According to r2SCAN+SOC, strontium scandate (Ama2, no. 40) (ε_biax = +1% in the (010) plane) has a strain energy per atom of 1.049 meV per atom and an average in-plane stress (σ_xx + σ_yy)/2 (tensile > 0) of 0.991 GPa.
According to rev-vdW-DF2, HfInS (P4/nmm) has an average DOS within approximately ±0.2 eV of the Fermi level of 0.385 states/eV per atom.
At the RPA@r2SCAN level, PdAuZn (I4mm) shows a formation energy of -0.38 eV atom⁻¹.
At the r2SCAN level, Hg4ZnS5 (I-4m2, no. 119) (+1% strain applied along the [100] axis) shows a strain energy per atom of 0.377 meV per atom and an applied uniaxial stress (σ > 0 for tension) of 0.492 GPa.